At the HSE06 level, In2Al2GaAs4Sb (space group Imm2) shows a ΔH_mix relative to In₂Ga₃As₄Sb (Imm2) and In₂Al₃As₄Sb (Imm2) of -4.264 meV/atom.